First-principles data

| crystal | space group | case | theory | formation energy per atom [eV/atom] | experiment |
|---|---|---|---|---|---|
| F<sub>6</sub>NaSb | R-3 | - | r2SCAN+rVV10 | -2.76 | F6NaSb (Fm-3m): formation enthalpy = -2060 kJ/mol (298 K) |
| NaSbO2 | Cc | - | r²SCAN | -1.58 | - |
| CaLaSi<sub>4</sub>Tc<sub>4</sub> | P4/nmm | - | r²SCAN | -0.55 | - |
| H<sub>2</sub>MoTa<sub>2</sub> | C2/c | - | r²SCAN | -0.16 | - |
| KInO2 | I-42d | - | r²SCAN | -1.71 | - |
| Li5ON | R3m | - | HSE06+D3 | -1.07 | - |
| MgMnCl6 | R3 | - | r2SCAN+rVV10 | -1.59 | - |
| AcSeTe<sub>2</sub> | Cmcm | NSP calculation | r2SCAN+rVV10 | -1.47 | - |
| AsMnPd | P-62m | - | r²SCAN | -0.43 | - |
| F<sub>7</sub>Li<sub>9</sub>P<sub>2</sub>Zn<sub>2</sub> | P4/nmm | - | r²SCAN | -2.38 | - |
| Nd2CoAlO6 | P21/c | - | r2SCAN+U | -3.09 | - |
| Au<sub>2</sub>CuKS<sub>2</sub> | P2<sub>1</sub>/m | - | r²SCAN | -0.53 | - |
| Mo<sub>3</sub>Si<sub>4</sub>Y<sub>2</sub> | P2<sub>1</sub>/c | - | r²SCAN | -0.69 | - |
| Cl<sub>6</sub>Na<sub>2</sub>Te | P-31m | - | r2SCAN+rVV10 | -1.36 | - |
| YbAu2In | Fm-3m | - | r²SCAN | -0.71 | - |
| KLiS | P4/nmm | - | r2SCAN+rVV10 | -1.44 | - |